Simulation summary

amorphous phase of In-Ga-Zn-O with 4:2:3 cation stoichiometry, O atom (bonded to 2 In, 1 Ga and 1 Zn; 3.63 Å from the defect) at interstitial H (charge +1; as a hydroxyl; nearest metals Ga at 2.4 Å, In at 2.7 Å, Ga at 2.8 Å, In at 2.8 Å and In at 2.8 Å) / HSE06 on r2SCAN geometries (remark: such values missed their lab check; a learned potential made the glass) / quadrupole coupling C_Q of ¹⁷O 3.82 MHz
Cu [Fm-3m], S-S pair (S on Cu's site), 108-site supercell, 3.12 Å apart, on lattice sites 2.53 Å apart, sharing no host neighbours / DFT-r2SCAN (remark: this method missed its lab check on indium's pairs in Cu and Ag; the interaction reaches far, so further shells and periodic images may matter) / binding energy (positive if they attract) 0.376 eV
hydroxylated α-quartz SiO2(0001) (9.7 geminal OH/nm²), Cl atom (in Cl3Hf; bonded to Hf; one of 3 alike) of the adsorbed product of the step O-H* + HfCl4 → O-HfCl3* + HCl, coverage 0.70 per nm² / r2SCAN ΔSCF on r2SCAN+rVV10 geometries (remark: not checked against measurements; the product may have lower forms) / core-level Cl 2p3/2 binding-energy shift (relative to Cl bonded to Hf in gaseous HfCl4) -1.31 eV / initial-state part of the Cl 2p3/2 shift (relative to Cl bonded to Hf in gaseous HfCl4) -0.63 eV / final-state (screening) part of the Cl 2p3/2 shift (relative to Cl bonded to Hf in gaseous HfCl4) -0.68 eV
dissociative electron attachment to gas-phase Nb(NH2) giving Nb⁻ + NH2 / PBE0-D3(BJ)//ωB97X-D3(BJ) (remark: not checked against measurements; an atom's spin-orbit lowering may be too small) / thermochemical threshold energy at 0 K 3.30 eV
Al-doped anatase TiO2 with 4 Al substituting for Ti and 2 oxygen vacancies per 16 formula units, lowest arrangement found, stress-free / DFT-PBEsol (remark: the same calculation in r2SCAN+rVV10 missed its lab check; a lower form of the anatase cell exists; these methods wrongly put other TiO2 phases below rutile) / energy relative to the rutile phase -14.6 meV per formula unit
gaseous OsH4⁺, cation of: osmium tetrahydride / ωB97M-V//ωB97X-D3(BJ) / ground-state spin multiplicity 2
beta-Si3N4 [P63/m], Al on Si's site / DFT-HSE06 (remark: not checked against measurements) / highest stable charge 0.00 e / lowest stable charge -1 e
e + BF(NH3) → F + B(NH3)+ + 2e (dissociative ionization, gas phase) / r2SCAN-D4//ωB97X-D3(BJ) (remark: not checked against measurements) / thermochemical threshold energy at 0 K 13.25 eV
one Mg-for-Si substitution 1.9 Å deep in TaSi2(10-12) with Si termination / rev-vdW-DF2 / height of Mg above the clean surface's top atoms -1.97 Å / displacement of Mg from the lattice site 0.09 Å / distance from Mg to the nearest Si 2.60 Å / distance from Mg to the nearest Ta 2.69 Å / Bader charge of Mg 1.45 e / largest displacement of a host atom 0.16 Å
bare monoclinic HfO2(001) substrate, ordered monolayer of the thiol C11H24S (R-SH → RS* + H*, R = undecyl, H* on a surface anion), 3.79 molecules per nm², 1 per cell / rev-vdW-DF2 (remark: not checked against measurements) / reaction energy per molecule (from the uncoated surface and the gas, negative if favourable) -2.38 eV / reaction energy per area (from the uncoated surface and the gas, negative if favourable) -9.0 eV/nm²
amorphous phase of In-Ga-Zn-O with 5:1:6 cation stoichiometry, O atom (bonded to 2 In and 2 Zn at 1.98 to 2.18 Å), defect-free, quenched sample 4 / HSE06 on r2SCAN geometries (remark: such values missed their lab check; a learned potential made the glass) / quadrupole coupling C_Q of ¹⁷O 3.68 MHz
the reaction Al(CH3CH(CH2)CH3)3F* → Al(CH3CH(CH2)CH3)3* + F* on Al/Rh-terminated RhAl(110) / rev-vdW-DF2 / Al-F distance in the transition state (breaking bond) 2.79 Å / magnitude of the transition state's imaginary frequency (rigid slab) 54 cm-1 / net Bader charge on the adsorbate in the transition state -0.84 e / zero-point correction to the forward barrier -0.07 eV
product complex for the gas-phase silylation reaction TaF5 + SiHCl3 → Ta(SiCl3)F4 + HF, singlet / ωB97X-D3(BJ) / entropy at 298 K and 1 bar relative to the separated reactants -146.9 J/(mol K) / total Hirshfeld charge on the first reactant's atoms -0.09 e
reaction Al(CH3)2Cl* → Al(CH3)Cl* + CH3* on Al/Co-terminated CoAl(110) precovered with 1.9 (EtCp) per nm², 1.6 nm² cell / harmonic transition-state theory on r2SCAN+rVV10//rev-vdW-DF2 (remark: the same calculation in rev-vdW-DF2 missed its lab check on clean surfaces' barriers; the program warned about an electronic state; it may split as it lands; the slab's lower magnetic state isn't used; may be too fast, as any rise to the separated fragments isn't counted) / log10 of the forward rate constant in s⁻¹ (200 °C) 8.9 / log10 of the forward rate constant in s⁻¹ (300 °C) 9.4 / log10 of the forward rate constant in s⁻¹ (400 °C) 9.7
unsupported w-GaN(11-20) film (P6_3mc, 10 cation layers), with 3 HF taken up on each face per 29 Å² cell / r2SCAN+rVV10 (remark: not checked against measurements) / surface energy (mean of both faces, relative to the crystal and free HF at 0 K) -1.24 J/m² / energy relative to the bulk wurtzite (P63mc) phase and free HF at 0 K -221.7 meV per cation / energy change from the bare film (per HF taken up, negative if favorable) -2.044 eV
e + Hf(O)H → H + HfO+ + 2e (dissociative ionization, gas phase) / ωB97M-V//ωB97X-D3(BJ) (remark: not checked against measurements) / thermochemical threshold energy at 0 K 10.15 eV
the gas-phase reaction AlMe2(OiPr) → AlHMe2 + Me2CO / ωB97M(2)//PBE0-D3(BJ) (remark: not checked against measurements) / reaction enthalpy at 298 K 188.6 kJ/mol
vacuum-separated ZrO2 (111) slab containing 5 cation layers and constructed from the monoclinic structure (space group P21/c), with 1 × (O replaced by 2 Cl) on each face per 49 Å² cell / r2SCAN+rVV10 (remark: not checked against measurements) / surface energy (mean of both faces, relative to the crystal and free HCl and H2O at 0 K) 1.00 J/m² / energy relative to the bulk monoclinic (P21/c) phase and free HCl and H2O at 0 K 308.5 meV per cation / energy change from the bare film (per O replaced by 2 Cl, taking up HCl and giving off H2O, negative if favorable) -1.739 eV / magnitude of the difference between its faces' vacuum levels 0.37 eV / change in ionisation energy from the bare film (from the bulk band edge, mean of both faces) 1.19 eV
gas-phase reaction Ti(OEt)4 → Ti(OEt)3 + OEt / ωB97M-V//PBE0-D3(BJ) (remark: not checked against measurements; unsure, as CCSD(T) disagrees) / bond dissociation enthalpy at 298 K 375.5 kJ/mol / Gibbs energy of reaction at 298 K and 1 bar 313 kJ/mol / Gibbs energy of reaction at 500 K and 1 bar 267 kJ/mol / Gibbs energy of reaction at 700 K and 1 bar 221 kJ/mol
the Σ7 (21-30)[0001] symmetric tilt grain boundary in hcp Zr / DFT-PBEsol (remark: not checked against measurements; a lower structure may exist; the work of separation may be too high; may not be converged; may depend on the cell's size) / work of separation 3.40 J/m²
bare Ru(0001), C atom (bonded to 4 C) of intact adsorbed tBuCOOH, coverage 0.99 per nm² / r2SCAN ΔSCF on r2SCAN+rVV10 geometries (remark: its lab check passed, but had no case like this; the hole is probably overscreened in this small cell; a charge-transfer final state, so the main line may lie higher) / core-level C 1s binding energy (from the Fermi level, calibrated to one measured line) 285.85 eV
an O vacancy near the interface of amorphous HfO2 on amorphous InGaZnO4, 4.1 Å into the amorphous InGaZnO4 from interface 2, at a site bonded to 1 Ga + 3 In / DFT-HSE06 (remark: one site in one model; a metastable level; the glass itself may hold the carrier; this method missed its lab check; includes rebonding) / vertical level above valence band of amorphous InGaZnO4 (charge +1 to 0) 3.14 eV / relaxation energy after the vertical transition (charge +1 to 0) 0.61 eV / vertical level above valence band of amorphous InGaZnO4 (charge 0 to +1) 1.62 eV / relaxation energy after the vertical transition (charge 0 to +1) 0.91 eV / mass-weighted displacement ΔQ between the charge states (+1/0) 4.6 amu^½ Å
OH/H-terminated Si(100)-(2×1) (one of each per dimer, all OH on the same side of the dimer row), reaction O-H* + SiH(NMe2)3 → O-SiH(NMe2)2* + HNMe2 (first ligand exchange), 1.18 nm² cell / r2SCAN+rVV10 (remark: this method missed its lab check on barriers) / activation barrier (from the adsorbed state) 0.37 eV / transition-state energy (relative to the separated reactants) -0.45 eV / reverse barrier (from the adsorbed products) 1.16 eV / overall barrier (largest rise from any state to a later one, desorption included) 0.42 eV
the gas-phase ion-pair formation e⁻ + SiHBrI → SiHI⁺ + Br⁻ + e⁻ / CCSD(T)//ωB97X-D3(BJ) (remark: not checked against measurements) / thermochemical threshold energy at 0 K 8.07 eV